First-principles data

melt-quenched amorphous InGaZnO4 (quench rate 270 K/ps), O atom (bonded to 1 In and 2 Ga; 3.77 Å from the defect) at an O vacancy (charge +2; the missing O was bonded to 2 Ga and 1 Zn; nearest metals Ga at 2.1 Å, Ga at 2.7 Å, Zn at 2.7 Å, Ga at 3.4 Å and Zn at 3.9 Å)
functional: r²SCAN
remark: not checked against measurements; a learned potential made the glass; without the cell's charged background, about 0.2 eV higher per unit of positive charge; with the core hole its sign may differ
initial-state O 1s binding-energy shift (relative to its element's mean in the defect-free film): 0.36 eV
initial-state O 1s binding-energy shift (relative to the same atom without the defect): 0.10 eV